Calculated properties

| formula | symmetry | method | result |
|---|---|---|---|
| Cs2CoCrS4 | Fddd | r²SCAN+rVV10 | electrons per atom (filled shells, Cs 5p) 6.0; band centre from the valence band top (filled shells, Cs 5p) -8.81 eV; electrons per atom (filled shells, Co 3d) 7.5; band centre from the valence band top (filled shells, Co 3d) -3.23 eV; electrons per atom (filled shells, Cr 3d) 5.0; band centre from the valence band top (filled shells, Cr 3d) -3.10 eV |
| NaZr2AsTe2 | R-3m | r²SCAN+rVV10 | electrons per atom (filled shells, Te 5s) 1.7; band centre from the Fermi level (filled shells, Te 5s) -11.63 eV; electrons per atom (filled shells, Te 5p) 4.7; band centre from the Fermi level (filled shells, Te 5p) -3.24 eV |
| Zr₅AgPb₃ | P6₃/mcm | r²SCAN | electrons per atom (filled shells, Pb 6p) 3.0; band centre from the Fermi level (filled shells, Pb 6p) -2.56 eV |
| Co₅Ga | C2/m | r²SCAN | electrons per atom (filled shells, Co 3d) 7.8; band centre from the Fermi level (filled shells, Co 3d) -2.83 eV; electrons per atom (filled shells, Ga 4s) 1.3; band centre from the Fermi level (filled shells, Ga 4s) -8.18 eV; electrons per atom (filled shells, Ga 4p) 2.9; band centre from the Fermi level (filled shells, Ga 4p) -4.52 eV |
| YNi3Ga4 | P4/mmm | r²SCAN | electrons per atom (filled shells, Ga 4p) 2.2; band centre from the Fermi level (filled shells, Ga 4p) -3.65 eV |
| Au₄Ga₃Sn | Pmm2 | r²SCAN | electrons per atom (filled shells, Sn 5s) 1.6; band centre from the Fermi level (filled shells, Sn 5s) -7.28 eV; electrons per atom (filled shells, Sn 5p) 2.5; band centre from the Fermi level (filled shells, Sn 5p) -4.13 eV |
| Tl₃ZrF₇ | R3m | r²SCAN | electrons per atom (filled shells, F 2p) 5.6; band centre from the valence band top (filled shells, F 2p) -2.73 eV |
| Ba₂Sr₂Sb₃ | C2/m | r²SCAN+rVV10 | electrons per atom (filled shells, Ba 5p) 6.0; band centre from the valence band top (filled shells, Ba 5p) -13.53 eV; electrons per atom (filled shells, Sb 5s) 1.8; band centre from the valence band top (filled shells, Sb 5s) -7.94 eV; electrons per atom (filled shells, Sb 5p) 4.8; band centre from the valence band top (filled shells, Sb 5p) -1.10 eV |
| KTlCrO₄ | Cmcm | r²SCAN | electrons per atom (filled shells, K 3p) 6.0; band centre from the valence band top (filled shells, K 3p) -12.34 eV; electrons per atom (filled shells, Tl 6s) 1.8; band centre from the valence band top (filled shells, Tl 6s) -2.82 eV; electrons per atom (filled shells, Tl 6p) 0.5; band centre from the valence band top (filled shells, Tl 6p) -3.44 eV |
| RbBe₂VF₈ | R3̄ | r²SCAN+U | electrons per atom (filled shells, Rb 4p) 6.0; band centre from the valence band top (filled shells, Rb 4p) -8.47 eV; electrons per atom (filled shells, V 3d) 2.9; band centre from the valence band top (filled shells, V 3d) -2.19 eV; electrons per atom (filled shells, F 2p) 5.6; band centre from the valence band top (filled shells, F 2p) -4.35 eV |
| La₂TaVN₅ | P2₁ | r²SCAN | electrons per atom (filled shells, V 3d) 3.2; band centre from the Fermi level (filled shells, V 3d) -4.43 eV; electrons per atom (filled shells, N 2p) 4.0; band centre from the Fermi level (filled shells, N 2p) -4.10 eV |
| CaSc3Se4 | Cmmm | r²SCAN | electrons per atom (filled shells, Sc 3d) 1.9; band centre from the Fermi level (filled shells, Sc 3d) -3.18 eV; electrons per atom (filled shells, Se 4p) 4.9; band centre from the Fermi level (filled shells, Se 4p) -5.05 eV |
| RbSrVF6 | Imma | r²SCAN+U | electrons per atom (filled shells, Rb 4p) 6.0; band centre from the valence band top (filled shells, Rb 4p) -9.51 eV; electrons per atom (filled shells, V 3d) 2.9; band centre from the valence band top (filled shells, V 3d) -2.23 eV; electrons per atom (filled shells, F 2p) 5.7; band centre from the valence band top (filled shells, F 2p) -4.31 eV |
| BiPaTe4 | P2/m | r²SCAN+rVV10 | electrons per atom (filled shells, Te 5s) 1.8; band centre from the valence band top (filled shells, Te 5s) -10.10 eV; electrons per atom (filled shells, Te 5p) 4.2; band centre from the valence band top (filled shells, Te 5p) -1.69 eV |
| Tl₂In₃At₅ | C2/m | r²SCAN+rVV10 | electrons per atom (filled shells, In 5p) 1.1; band centre from the valence band top (filled shells, In 5p) -3.59 eV; electrons per atom (filled shells, At 6p) 5.1; band centre from the valence band top (filled shells, At 6p) -2.49 eV |
| CaSc₂Ru | P4/mmm | r²SCAN | electrons per atom (filled shells, Sc 3d) 1.8; band centre from the Fermi level (filled shells, Sc 3d) -1.71 eV; electrons per atom (filled shells, Ru 4d) 7.5; band centre from the Fermi level (filled shells, Ru 4d) -2.28 eV |
| Y₂Co₃NiP₄ | P4̄m2 | r²SCAN | electrons per atom (filled shells, Y 4d) 2.3; electrons per atom (filled shells, Co 3d) 8.0; band centre from the Fermi level (filled shells, Co 3d) -2.22 eV; electrons per atom (filled shells, Ni 3d) 8.9; band centre from the Fermi level (filled shells, Ni 3d) -2.39 eV; electrons per atom (filled shells, P 3p) 3.7 |
| K₂LiFeH₆ | P3̄m1 | r²SCAN | electrons per atom (filled shells, K 3p) 6.0; band centre from the valence band top (filled shells, K 3p) -14.04 eV; electrons per atom (filled shells, Fe 3d) 6.9; band centre from the valence band top (filled shells, Fe 3d) -1.54 eV; electrons per atom (filled shells, H 1s) 1.4; band centre from the valence band top (filled shells, H 1s) -3.16 eV |
| Y₇Rh₂Te₂ | Imm2 | r²SCAN | electrons per atom (filled shells, Y 4d) 2.0; band centre from the Fermi level (filled shells, Y 4d) -1.81 eV; electrons per atom (filled shells, Rh 4d) 8.4; band centre from the Fermi level (filled shells, Rh 4d) -2.54 eV; electrons per atom (filled shells, Te 5s) 1.6; band centre from the Fermi level (filled shells, Te 5s) -12.30 eV |
| Na4Al3Cr(P2O7)4 | P1 | r²SCAN+U | electrons per atom (filled shells, O 2p) 5.1; band centre from the valence band top (filled shells, O 2p) -3.60 eV |
| ErCuGe | P6₃mc | r²SCAN | electrons per atom (filled shells, Er 5d) 2.2; band centre from the Fermi level (filled shells, Er 5d) -3.17 eV; electrons per atom (filled shells, Cu 3d) 9.7; band centre from the Fermi level (filled shells, Cu 3d) -3.73 eV; electrons per atom (filled shells, Ge 4s) 1.4; band centre from the Fermi level (filled shells, Ge 4s) -9.29 eV |
| Sc₂AuGa₂ | P4/mbm | r²SCAN | electrons per atom (filled shells, Ga 4p) 2.6; band centre from the Fermi level (filled shells, Ga 4p) -2.78 eV |
| Y₅Ge₆ | Cmmm | r²SCAN | electrons per atom (filled shells, Y 4d) 2.2; band centre from the Fermi level (filled shells, Y 4d) -2.27 eV; electrons per atom (filled shells, Ge 4s) 1.3; band centre from the Fermi level (filled shells, Ge 4s) -9.01 eV; electrons per atom (filled shells, Ge 4p) 2.9; band centre from the Fermi level (filled shells, Ge 4p) -3.12 eV |
| Cu2AlSeS2 | Cc | r²SCAN | electrons per atom (filled shells, Cu 3d) 9.6; band centre from the Fermi level (filled shells, Cu 3d) -2.11 eV; electrons per atom (filled shells, Al 3p) 1.7; electrons per atom (filled shells, Se 4p) 4.7; band centre from the Fermi level (filled shells, Se 4p) -3.34 eV; electrons per atom (filled shells, S 3p) 4.9 |
| Au(AsF₆)F | P2₁/c | r²SCAN+rVV10 | electrons per atom (filled shells, F 2p) 5.5; band centre from the valence band top (filled shells, F 2p) -4.01 eV |
| Ti₂MnIr₂CuAl₂ | P4̄m2 | r²SCAN | electrons per atom (filled shells, Ti 3d) 2.9; band centre from the Fermi level (filled shells, Ti 3d) -2.60 eV; electrons per atom (filled shells, Mn 3d) 6.1; band centre from the Fermi level (filled shells, Mn 3d) -1.26 eV; electrons per atom (filled shells, Ir 5d) 8.1; band centre from the Fermi level (filled shells, Ir 5d) -3.60 eV |
| NiZnSb2 | P-3m1 | r²SCAN | electrons per atom (filled shells, Ni 3d) 8.9; band centre from the Fermi level (filled shells, Ni 3d) -2.52 eV; electrons per atom (filled shells, Zn 3d) 10; band centre from the Fermi level (filled shells, Zn 3d) -7.96 eV; electrons per atom (filled shells, Sb 5s) 1.8; band centre from the Fermi level (filled shells, Sb 5s) -9.82 eV |
| La₄Co₂Ni₅ | P2/m | r²SCAN | electrons per atom (filled shells, La 5d) 2.4; band centre from the Fermi level (filled shells, La 5d) -2.38 eV; electrons per atom (filled shells, La 4f) 0.2; band centre from the Fermi level (filled shells, La 4f) -1.65 eV; electrons per atom (filled shells, Co 3d) 7.8; band centre from the Fermi level (filled shells, Co 3d) -2.23 eV |
| Ba₂Rh₂In | C2/c | r²SCAN | electrons per atom (filled shells, In 5p) 2.3; band centre from the Fermi level (filled shells, In 5p) -2.18 eV |
| Cs₂TlYBr₆ | P2₁/c | r²SCAN+rVV10 | electrons per atom (filled shells, Cs 5p) 6.0; band centre from the valence band top (filled shells, Cs 5p) -6.91 eV; electrons per atom (filled shells, Tl 6s) 1.9; band centre from the valence band top (filled shells, Tl 6s) -3.22 eV; electrons per atom (filled shells, Tl 6p) 0.8; electrons per atom (filled shells, Y 4d) 1.7 |
| BaPd₅Ge₃ | Cmcm | r²SCAN | electrons per atom (filled shells, Ba 5p) 6.0; band centre from the Fermi level (filled shells, Ba 5p) -13.56 eV; electrons per atom (filled shells, Pd 4d) 9.3; band centre from the Fermi level (filled shells, Pd 4d) -3.29 eV; electrons per atom (filled shells, Ge 4s) 1.5; band centre from the Fermi level (filled shells, Ge 4s) -8.87 eV |
| Mg₃Pd₅ | Cmmm | r²SCAN | electrons per atom (filled shells, Pd 4d) 9.6; band centre from the Fermi level (filled shells, Pd 4d) -2.68 eV |